DFT results

Within r2SCAN meta-GGA, Rb2AsP2 (Fmmm) is found to have a computed band gap of 0.88 eV.
Pa₂HfIn₄ (P4/mbm) was studied in r2SCAN meta-GGA (remark: the magnetic order is undecided), where its net magnetization equals 0.00 μ_B/atom.
NaRa₇Pt (I4mm) was studied in r2SCAN meta-GGA, where its net magnetization equals 0.00 μ_B/atom.
LiMg₂Zr (P4/mmm) was studied in r2SCAN meta-GGA, where its ρ equals 2.84 g/cc, its cohesive energy equals 2.67 eV/atom and its total density of states (TDOS) at E_F equals 0.522 per eV per atom.
Within r2SCAN meta-GGA, BaSnH (Cmcm) is found to have a lowest principal value of ρ_e-ph at 300 K from the r2SCAN functional of 33.69 uOhm cm.
Within r2SCAN meta-GGA, K₂AcNb₂O₇ (I4/mmm) is found to have a formation energy from the elements of -2.95 eV/atom.
K₂SbTe₃ (P4/nmm) was studied in r2SCAN+rVV10, where its formation energy from the elements equals -0.56 eV/atom.
Zr3Nb2Ga3 (P63/mcm) was studied in DFT (PBEsol), where its net magnetization equals 0.00 μ_B/atom.
Within HSE06 hybrid DFT, La₃ScO₆ (P2₁/c) is found to have an ε(0) of 42.2.
CsPb₂ClF₄ (R3̄m) was studied in r2SCAN+rVV10 (remark: without LO-TO splitting), where its highest phonon wavenumber at q = 0 (without LO–TO splitting) equals 439 cm^-1.
Within DFT (PBEsol), BaCd₂Pb₂ (I4/mmm) is found to have a ρ of 8.48 g/cc and a total density of states (TDOS) at E_F of 0.44 per eV per atom.
Within r2SCAN+rVV10, Na₇P₅O₁₆ (P1) is found to have a computed band gap of 4.58 eV.
ScZrP₂ (R3̄m) was studied in DFT (PBEsol), where its lowest principal resistivity ρ_min at 300 K (phonon scattering only) equals 17.70 uOhm cm, its ρ_max/ρ_min over crystal directions equals 1.07, its ρ_ph(77 K) from Ziman's resistivity formula equals 2.05 uOhm cm, its relative temperature coefficient of the electron-phonon resistivity, d(ln ρ)/dT, at 300 K equals 0.39 % per K, its electron mean free time in the Drude model at 300 K equals 9.7 fs and its unscreened plasma energy ħω_p calculated with the PBEsol functional equals 5.29 eV.
Li₃BiZn₂O₆ (C2/m) was studied in a thermal average over PBEsol's bands (fitted to HSE06's), where its n-type conductivity effective mass from HSE06 bands equals 0.508 m_e.
Within r2SCAN+rVV10, CsTlRe2O8 (R-3) is found to have a formation energy from the elements of -1.81 eV/atom.
ordered Cs₀.₅Rb₀.₅PbBr₃ (I4̄2m) (gap: HSE06, wavelength: 589, thickness: 500) was studied in HSE06, changed by as much as spin-orbit coupling changes PBE's, where its computed band gap in the presence of spin-orbit coupling equals 1.57 eV.